hydroxyl-covered monoclinic HfO$_2$(001) with 7.6 bridged OH groups per nm², band of the bend of OH bonded to two Hf (mixed with the antisymmetric Hf-O stretch of OH bonded to two Hf; the 5th highest in wavenumber of 5 such; one mode per cell) at the reacting site before the step O-H* + HfCl4 → O-HfCl3* + HCl, 1.1 nm² cell
functional: r²SCAN+rVV10
remark: less sure, as it couples to atoms that were held
share of the assigned vibration in the band: 54 %

bare Mo(110) surface, band of the bend of CH bonded to two C and three Mo (mixed with the bend of CH bonded to two C and two Mo; bend of CH bonded to two C, Mo and Pt; the highest in wavenumber of 4 such; 4 modes per cell) at the reacting site after the step Pt(MeCp)Me3 → Pt(MeCp)Me2* + Me*, 1.1 nm² cell
functional: r²SCAN+rVV10
remark: other bonds also changed, which the equation doesn't show; the product may have lower forms
share of the assigned vibration in the band: 35 %

α-cristobalite SiO2(101) with 4.9 single silanols per nm², band of the symmetric Si-C stretch of CH3 bonded to Si (mixed with the symmetric Si-O stretch of O bonded to two Si; one mode per cell) at the reacting site before the step O-SiMe3* + Al2Me6 → O-Al2Me5* + SiMe4 (earlier: SiMe3(NMe2) binds at O-H and loses NMe2 as HNMe2), 1.6 nm² cell
functional: r²SCAN+rVV10
remark: less sure, as it couples to atoms that were held
share of the assigned vibration in the band: 71 %

H–Si(100)(2×1) with one Si–H bond per dimer atom, band of the umbrella of CH3 bonded to C (mixed with the wag of CH2 bonded to C and N; 7 modes per cell) at the reacting site after the step Si-H* + Hf(NEt2)4 → Si-Hf(NEt2)3* + HNEt2, 1.2 nm² cell
functional: r²SCAN+rVV10
remark: the product may have lower forms
share of the assigned vibration in the band: 64 %

hydroxylated bixbyite In2O3(111), with 3.4 bridging OH per nm², band of the antisymmetric Hf-Cl stretch of Cl bonded to Hf (mixed with the antisymmetric In-O stretch of O bonded to Hf and three In; the higher in wavenumber of 2 such; one mode per cell) at the reacting site after the step O-H* + HfCl4 → O-HfCl3* + HCl, 1.8 nm² cell
functional: r²SCAN+rVV10
remark: the product may have lower forms; less sure, as it couples to atoms that were held
share of the assigned vibration in the band: 45 %

hydroxylated hexagonal La2O3(0001), with 10.0 OH per nm², band of the bend of OH bonded to two La (mixed with the bend of OH bonded to three La; the 3rd highest in wavenumber of 3 such; one mode per cell) at the reacting site before the step O-H* + HfCl4 → O-HfCl3* + HCl, 1.2 nm² cell
functional: r²SCAN+rVV10
remark: one of several forms of this termination
share of the assigned vibration in the band: 60 %

hydroxylated α-Al2O3(0001), with 15.3 bridging OH per nm², band of the Al-O stretch of OH bonded to two Al (mixed with the symmetric Mo-F stretch of F bonded to Mo; 3 modes per cell) at the reacting site after the step O-H* + MoF6 → O-MoF5* + HF, 1.4 nm² cell
functional: r²SCAN+rVV10
remark: the product may have lower forms; less sure, as it couples to atoms that were held
share of the assigned vibration in the band: 54 %

amorphous InGaZnO$_4$ surface with 6.9 OH groups per nm², band of the skeletal bend at C bonded to three C and N (mixed with the rock of CH3 bonded to C; the 2nd highest in wavenumber of 3 such; one mode per cell) at the reacting site before the step O-SiH2(NHtBu)* + H2O → O-SiH2(OH)* + tBuNH2 (earlier: SiH2(NHtBu)2 binds at O-H and loses NHtBu as tBuNH2), 1.2 nm² cell
functional: r²SCAN+rVV10
remark: one small patch, and a learned potential made the glass
share of the assigned vibration in the band: 46 %

hydroxylated MgO(111), bridging OH density 13.1/nm², band of the antisymmetric Mg-O stretch of O bonded to Hf and three Mg (one mode per cell) at the reacting site after the step O-H* + Hf(NMe2)4 → O-Hf(NMe2)3* + HNMe2, 0.9 nm² cell
functional: r²SCAN+rVV10
remark: the product may have lower forms; less sure, as it couples to atoms that were held
share of the assigned vibration in the band: 39 %

Ir(111), with a quarter layer of O in fcc hollows (2×2), band of the wag of CH2 bonded to two C (2 modes per cell) at the reacting site after the step Ru(EtCp)2 → C14H17Ru* + H* (Ru(EtCp)2 dissociates at a C-H bond of an ethyl's CH3), 1.0 nm² cell
functional: r²SCAN+rVV10
remark: the product may have lower forms
share of the assigned vibration in the band: 51 %

β-Si$_3$N$_4$(0001) covered with NH$_2$ (6.0 nm⁻²) and NH (6.0 nm⁻²), band of the Hf-N stretch of N bonded to two C and Hf (mixed with the skeletal bend at N bonded to two C and Hf; one mode per cell) at the reacting site after the step N-Hf(NH2)(NMe2)2* + NH3 → N-Hf(NH2)2(NMe2)* + HNMe2 (earlier: Hf(NMe2)4 binds at N-H and loses NMe2 as HNMe2, then NH3 replaces the grafted group's NMe2 with NH2, releasing HNMe2), 1.5 nm² cell
functional: r²SCAN+rVV10
remark: the product may have lower forms; less sure, as it couples to atoms that were held
share of the assigned vibration in the band: 37 %

Ru(0001), with a quarter layer of O in hcp hollows (2×2), band of the bend of CH bonded to two C and Pt (mixed with the C-C stretch of CH bonded to two C and Pt; the 5th highest in wavenumber of 7 such; one mode per cell) at the reacting site after the step Pt(MeCp)Me3 → Pt(MeCp)Me2* + Me*, 1.0 nm² cell
functional: r²SCAN+rVV10
remark: the product may have lower forms
share of the assigned vibration in the band: 48 %

bare Co(0001), band of the bend of CH bonded to two C (the 2nd highest in wavenumber of 3 such; one mode per cell) at the reacting site after the step aniline → NHPh* + H* (aniline dissociates at a bond to H), 0.8 nm² cell
functional: r²SCAN+rVV10
remark: the product may have lower forms
share of the assigned vibration in the band: 67 %

zinc-blende ZnS(110), with one H2S for each top Zn, a third of them split into SH and H, band of the rock of SH2 bonded to Zn (mixed with the wag of SH2 bonded to Zn; the lower in wavenumber of 2 such; 2 modes per cell) at the reacting site before the step S-H* + HfCl4 → S-HfCl3* + HCl, 1.2 nm² cell
functional: r²SCAN+rVV10
share of the assigned vibration in the band: 76 %